First-principles data

tetragonal ZrNi$_{8}$InGa$_{6}$ (No. 123); r2SCAN+rVV10; density 8.92 g/cm^3; formation energy ΔE$_{cp}$ relative to the most competing phases 61 meV per atom; energy of cohesion 4.51 eV atom⁻¹; DOS at the Fermi level 0.43 per eV per atom
triclinic KAg$_{23}$Ni$_{7}$AuF$_{48}$ (No. 2); r2SCAN+U; DOS at the Fermi level 0.249 per eV per atom